crystal  space group  system  theory  result  expt.
Hf1 Nb3 O6  R-3  (21-31) surface plane  r2SCAN meta-GGA  surface energy 1.31 J/m2  -
LiAgAlBS4  I-4  P on S's site  r2SCAN, against HSE06's band edges  defect's donor level, below the conduction-band bottom 2.87 eV; defect's acceptor level, above the valence-band top 1.64 eV; defect's deepest level, from the nearer band edge 1.64 eV; peak energy of the acceptor's emission 1.77 eV; defect's classical barrier to capture 2.38 eV  -
Fe1 Ni2  P2/m  -  r2SCAN meta-GGA  density 8.76 g/cm³; energy above competing phases 49 meV/atom; cohesive energy 4.73 eV/atom; states at Fermi level 0.67 per eV per atom  Fe1 Ni2 (awaruite, Pm-3m): density 8.1 g/cm³ (natural mineral, specific gravity, minor Co, S and SiO2)
Ba3 In2 N4  C2/c  compare: mixture  DFT-LDA  volume in LDA 18.96 Å³ per atom; formation energy in LDA -0.537 eV per atom  -
Au8 Ba1 Ca1 Ge8 Sc6  P3  -  r2SCAN meta-GGA  net moment 0.00 μB/atom  -
Ge3 Ir2 Pt1 Rb2  Cmcm  -  r2SCAN meta-GGA  shear modulus 24 GPa; Young's modulus 61 GPa  -
B3 K1 O7 Se1  P2_1/c  (0 1 0) surface plane  r2SCAN meta-GGA  surface energy 0.21 J/m2  -
Tc3H  P63/mmc  (0001) surface, slab: large  r2SCAN meta-GGA  adsorption energy of N by r2SCAN -1.47 eV; adsorption energy of O by r2SCAN -1.24 eV; adsorption energy of N less that of O by r2SCAN -0.23 eV  -
CuNbF8  C2/m  -  r2SCAN+rVV10  density 3.59 g/cm³; energy above competing phases 30 meV/atom; cohesive energy 4.47 eV/atom  -
N3 Nb1 Zr2  P-3m1  -  DFT (PBEsol)  density 7.75 g/cm³; energy above competing phases 52 meV/atom; states at Fermi level 0.35 per eV per atom  -
Ga1 Na26 Nb7 O32  P1  -  r2SCAN meta-GGA  energy of formation -2.28 eV/atom  -
Au4 C3 Ta4  R-3m  -  r2SCAN meta-GGA  bulk modulus 219 GPa  -
Zr9In4C6  R-3m  -  r2SCAN meta-GGA  volume 17.0 Å³/atom  -
Bi1 N2 Pb1 Sb12 Zr20  P31m  -  r2SCAN meta-GGA  energy of formation -0.82 eV/atom  -
Ba1 Pd1 Se2  Cmcm  (1 3 0) surface plane  r2SCAN meta-GGA  surface energy 0.48 J/m2  -
Ge1 Ni1 Pd1  P-62m  -  r2SCAN meta-GGA  density 9.84 g/cm³; energy above competing phases 42 meV/atom; cohesive energy 4.61 eV/atom; states at Fermi level 0.26 per eV per atom  Ge1 Ni1 Pd1 (PbFCl type, P4/nmm): density 9.74 g/cm³ (X-ray density, X-ray diffraction)